First-principles data

With DFT (r2SCAN), we obtain for a two-dimensional structure of GeSiS$_3$ (space group P2$_1$/c) (2-layer) an electron affinity (EA) of 3.5 eV.
Calculations on a (11$\bar{2}$0)-oriented ordered PbSe$_{0.5}$Te$_{0.5}$ surface (space group R3m) (d$_{slab}$ = 8.7 Å) with DFT (r2SCAN) yield an electron affinity (EA) of 3.4 eV.